Li2CaSiSe4 (space group #121)
functional: r2SCAN+rVV10
heat of formation: -1.32 eV atom⁻¹

LiSr2OsO6 (space group #87)
functional: r2SCAN
heat of formation: -2.24 eV atom⁻¹

LuZrB8 (space group Cmmm), no spin
functional: r2SCAN
heat of formation: -0.51 eV atom⁻¹

CeW4O13 (space group #139)
functional: r2SCAN
heat of formation: -2.42 eV atom⁻¹